First-principles data

According to r2SCAN+D4, the (001) facet of AlOBr (aluminum oxybromide) (Pmmn) has a surface energy of 0.10 J/m2. At the r2SCAN meta-GGA level, the (001) facet of BaRu2GeAs (I4mm) shows a surface energy of 0.75 J/m2. According to r2SCAN+rVV10, the (001) facet of rhodium thallium phosphide (Rh2TlP2) (I4/mmm) has a surface energy of 0.39 J/m2. At the DFT (PBE) level, the (100) surface of AcPt (Fm-3m) shows a surface energy of 0.61 J/m2. According to r2SCAN+rVV10, the (112) facet of ε-zirconium dihydride (I4/mmm) has a surface energy of 1.88 J/m2. According to r2SCAN+rVV10, the (110) surface of KMgH2F (P4/mmm) has a surface energy of 0.73 J/m2. According to DFT (PBE), the (110) surface of B2 HfIr (Pm-3m) has a surface energy of 1.38 J/m2. According to r2SCAN+rVV10, the (101) facet of lanthanum protactinium oxide (LaPaO4) (P4/mmm) has a surface energy of 0.97 J/m2. At the r2SCAN meta-GGA level, the (103) facet of La-Ni-Be compound LaNi2Be2 (I4/mmm) (no spin) shows a surface energy of 0.96 J/m2. At the r2SCAN meta-GGA level, the (111) facet of Ag (silver) shows a surface energy of 0.91 J/m2. In the lab, Ag (Fm-3m) shows a mean surface energy of 1.14 J/m² (crystal-vapour). According to r2SCAN+rVV10, the (01-12) facet of potassium sodium thorium phosphide (KNaThP2) (P-3m1) has a surface energy of 0.54 J/m2. At the DFT (PBE) level, the (10-11) facet of AlB2-type plutonium diboride shows a surface energy of 1.75 J/m2. At the r2SCAN+rVV10 level, the (0001) facet of magnesium iodide (Mg2I3) (P-31m) shows a surface energy of 0.07 J/m2. At the r2SCAN meta-GGA level, the (20-21) facet of radium aluminum germanide (RaAl2Ge2) (P-3m1) shows a surface energy of 0.66 J/m2. According to r2SCAN meta-GGA, the (010) facet of Th-Hf-Bi compound ThHf2Bi (Cmcm) has a surface energy of 1.24 J/m2. At the r2SCAN+rVV10 level, the (0001) facet of thallium zirconium selenide (TlZrSe2) (P-3m1) (another cut) shows a surface energy of 0.43 J/m2.